First-principles data

* ZrTi₅Ru₄ in P4/mmm: r2SCAN calculated energy band gap 0.00 eV
* Ca₃La₃Au₄ in Amm2: r2SCAN reflectance (λ = 450 nm) 55 %, reflectance (λ = 550 nm) 65 %, reflectance (λ = 633 nm) 65 %, reflectance (λ = 650 nm) 65 %